[PBEsol+D3(BJ)] Cd4ZnSeTe4 in I-4m2, -2.25% biaxial strain in the (001) plane: V/N = 30.1 A^3/atom
[DFT-r2SCAN] AgMgCsS2 in Cmme, under biaxial strain of -3% in the (010) plane: E(ε) − E(0) = 8.478 meV/atom, average in-plane stress (tensile positive) = -1.712 GPa
[DFT-HSE06] RhPt2Mo4Nb in P-4m2 (remark: without LO-TO splitting): highest optical phonon frequency at Γ = 273 1/cm
[DFT-r2SCAN] Zn2CdBeTe4 in P-4m2: lowest optical-branch frequency at the BZ center (negative for an imaginary mode) = 37.09 1/cm, orientation-averaged phonon thermal conductivity at 300 K = 6.696 W/mK, lattice contribution to the thermal conductivity normal to the c axis at 300 K = 7.633 W/mK, average lattice thermal conductivity of the isotopically pure crystal at 300 K = 6.922 W/mK